When BaPtSiSr(11$\bar{2}$0) [R3m] (10.7 Å film) is calculated with N12, the calculated band gap is 0.00 eV.

We ran HSE06 on Co$_{2}$Ti$_{2}$Y(100) [I4/mmm] (12.3 Å film) and found that its calculated band gap is 0.00 eV.

We ran HSEsol on a (110)-oriented film of Au$_{5}$LaY$_{4}$ (about 10 Å thick, with Ag for the outermost Au) and found that its calculated band gap is 0.00 eV.

When Hf$_{2}$Te$_{3}$(010) [P2$_{1}$/m] (9.7 Å film) is calculated with SG4, the calculated band gap is 0.00 eV.

When the (010) surface of WMoGe2Si2 [Amm2] (6.9 Å film) is calculated with HSE06, the calculated band gap is 0.00 eV.

When As$_{5}$BGa$_{2}$In$_{2}$(11$\bar{2}$0) [R3m] (6.0 Å film) is calculated with LDA, the calculated band gap is 0.19 eV.

When a 2D sheet of BiSe$_{2}$ [C2/m] (3 layers) is calculated with HSEsol+SOC, the calculated band gap is 0.80 eV.

When Ag$_{3}$Cl$_{4}$Li [I$\bar{4}$2m] is calculated with PBEsol, the calculated band gap is 1.74 eV.